Calculated properties

LiAlSi2O6 (space group C2/c), (001) surface, 7.4 Å film by HISS -> electron affinity 2.1 eV